Q: What does r2SCAN+rVV10 give for the reaction Hf(OtBu)4 → Hf(OtBu)3* + OtBu* (Hf(OtBu)4 = tetrakis(tert-butoxo)hafnium) on bare Ru(0001) (1.57 nm² cell) (remark: crowded by its periodic images; the saddle may be that of another motion)?
A: The atoms-in-molecules (AIM) charge of the reacting Ru atom at the transition state is 0.11 e, the atoms-in-molecules (AIM) charge of the reacting Hf atom at the transition state is 2.37 e and the atoms-in-molecules (AIM) charge of the reacting O atom at the transition state is -1.08 e.